{"formula": "triclinic SrAs2SeS3", "sg": "P1", "xc": "r2SCAN", "remark": "doubtful", "hole effective mass mh* harmonically averaged over directions [m₀]": 1.278}
{"formula": "rhombohedral ordered Zr0.5Ti0.5NiGe", "sg": "R3m", "xc": "r2SCAN", "hole effective mass mh* harmonically averaged over directions [m₀]": 0.666}
{"formula": "Sr2MgSb2", "sg": "Cmc21", "xc": "SCAN+rVV10", "hole effective mass mh* harmonically averaged over directions [m₀]": 0.573}
{"formula": "monoclinic PdP2S6", "sg": "C2", "xc": "v2-sregTM", "remark": "doubtful", "hole effective mass mh* harmonically averaged over directions [m₀]": 0.959}
{"formula": "orthorhombic SrHN", "sg": "Cmcm", "xc": "PBEsol", "hole effective mass mh* harmonically averaged over directions [m₀]": 0.517}
{"formula": "rhombohedral ordered Sr0.5Ca0.5BiO3", "sg": "R3", "xc": "r2SCAN", "remark": "doubtful: this method may have relaxed the cell to another structure than the given one", "hole effective mass mh* harmonically averaged over directions [m₀]": 1.193, "VRH shear modulus G [GPa]": 47.41, "Young's modulus (Voigt–Reuss–Hill average) [GPa]": 124.7, "highest Gamma-point phonon wavenumber of the calculated cell [cm⁻¹]": 531.0}
{"formula": "Bi3SbS2Te4", "sg": "Pm", "xc": "r2SCAN+D3(BJ)", "hole effective mass mh* harmonically averaged over directions [m₀]": 0.206}
{"formula": "monoclinic ordered CsRb2Au3Sb1.5As0.5", "sg": "Pm", "xc": "AM05", "remark": "doubtful", "hole effective mass mh* harmonically averaged over directions [m₀]": 0.570}
{"formula": "tetragonal lithium copper aluminum selenide (LiCuAl2Se4)", "sg": "I-42m", "xc": "HSE06", "remark": "doubtful", "hole effective mass mh* harmonically averaged over directions [m₀]": 0.625}
{"formula": "monoclinic titanium manganese oxide (Ti3MnO8)", "sg": "Cm", "xc": "r2SCAN", "remark": "doubtful", "hole effective mass mh* harmonically averaged over directions [m₀]": 2.950}
{"formula": "tetragonal Ca4GeS5", "sg": "I4", "xc": "TPSS", "hole effective mass mh* harmonically averaged over directions [m₀]": 0.675}
{"formula": "Ba2In3GaO8", "sg": "R-3m", "xc": "PBEsol+D3", "remark": "doubtful", "hole effective mass mh* harmonically averaged over directions [m₀]": 2.658}
{"formula": "trigonal Cs3F2Cl", "sg": "P-3m1", "xc": "PBEsol", "remark": "doubtful", "hole effective mass mh* harmonically averaged over directions [m₀]": 3.795}
{"formula": "SrSbO3", "sg": "R3", "xc": "EV93", "remark": "doubtful", "hole effective mass mh* harmonically averaged over directions [m₀]": 5.387}
{"formula": "orthorhombic Sn2MnTiSr6O14", "sg": "Amm2", "xc": "PBEsol", "remark": "doubtful", "hole effective mass mh* harmonically averaged over directions [m₀]": 3.105}
{"formula": "monoclinic MgSbSe2Br", "sg": "C2/m", "xc": "LAK", "hole effective mass mh* harmonically averaged over directions [m₀]": 1.791}